First-principles data

We ran DLPNO-CCSD(T)/CBS//B3LYP-D4 plus ωB97M-V/SMD solvation on the formation of CH₃COOH and Ge(SiH₃)(OSiH₃)₃ from CH₃C(O)OOH and Ge(SiH₃)₂(OSiH₃)₂ in aqueous solution (solutes in molecular (undissociated) form, 1 M in pure water, implicit solvation only) (remark: checked against only a few measurements) and found that its free-energy change ΔG from reactants to products at 25 °C is -465.6 kJ mol⁻¹.